DFT results

At the TM level, AlMn₃V₂ in Cmmm (remark: doubtful) shows a magnetization M of 0.40 μB per atom.